formula & symmetry & system & functional & result \\
\hline
Zr$_2$TaC$_3$ & Pnma, no. 62 & - & r2SCAN meta-GGA & E$_{surf}$ for the lowest-energy termination of the most easily formed face in the C-rich limit 1.57 J m-2; work function Φ for the most stable facet and termination at the C-rich limit 3.43 eV \\
Zr3GaC2 & P63/mmc & rich: C & DFT (PBEsol) & E$_{surf}$ for the lowest-energy termination of the most easily formed face in the C-rich limit 1.66 J m-2; work function Φ for the most stable facet and termination at the C-rich limit 4.50 eV \\
Ti5WC6 & C2/m & - & r2SCAN meta-GGA & E$_{surf}$ for the lowest-energy termination of the most easily formed face in the C-rich limit 1.61 J m-2; work function Φ for the most stable facet and termination at the C-rich limit 3.96 eV \\
Hf$_2$Al$_4$C$_5$ & R$\bar{3}$m, no. 166 & - & r2SCAN meta-GGA & E$_{surf}$ for the lowest-energy termination of the most easily formed face in the C-rich limit 1.17 J m-2; work function Φ for the most stable facet and termination at the C-rich limit 4.14 eV \\
Y$_2$TaC$_2$ & C2/c, no. 15 & - & r2SCAN meta-GGA & E$_{surf}$ for the lowest-energy termination of the most easily formed face in the C-rich limit 1.62 J m-2; work function Φ for the most stable facet and termination at the C-rich limit 3.24 eV \\
Hf3ZrC2 & R-3m & rich: C & r2SCAN meta-GGA & E$_{surf}$ for the lowest-energy termination of the most easily formed face in the C-rich limit 1.93 J m-2; work function Φ for the most stable facet and termination at the C-rich limit 3.66 eV \\
Y3CBi & Pm-3m & rich: C & r2SCAN meta-GGA & E$_{surf}$ for the lowest-energy termination of the most easily formed face in the C-rich limit 0.43 J m-2 \\
Hf8C5 & R-3m & - & r2SCAN meta-GGA & E$_{surf}$ for the lowest-energy termination of the most easily formed face in the C-rich limit 1.99 J m-2; work function Φ for the most stable facet and termination at the C-rich limit 3.67 eV \\
Ti$_5$Al$_2$C$_3$ MAX phase & - & rich: C & DFT (PBEsol) & E$_{surf}$ for the lowest-energy termination of the most easily formed face in the C-rich limit 1.53 J m-2; work function Φ for the most stable facet and termination at the C-rich limit 4.28 eV \\
Hf$_4$PbC$_3$ & P6$_3$/mmc, no. 194 & - & r2SCAN meta-GGA & E$_{surf}$ for the lowest-energy termination of the most easily formed face in the C-rich limit 0.47 J m-2; work function Φ for the most stable facet and termination at the C-rich limit 4.81 eV \\
ZrNb2C2 & R-3m & rich: C & r2SCAN meta-GGA & E$_{surf}$ for the lowest-energy termination of the most easily formed face in the C-rich limit 2.13 J m-2; work function Φ for the most stable facet and termination at the C-rich limit 4.02 eV \\
Hf2NbC3 & Pnma & - & r2SCAN meta-GGA & E$_{surf}$ for the lowest-energy termination of the most easily formed face in the C-rich limit 1.67 J m-2; work function Φ for the most stable facet and termination at the C-rich limit 3.54 eV \\
Hf$_2$V$_2$C$_3$ & C2/m, no. 12 & - & r2SCAN meta-GGA & E$_{surf}$ for the lowest-energy termination of the most easily formed face in the C-rich limit 2.12 J m-2; work function Φ for the most stable facet and termination at the C-rich limit 3.93 eV \\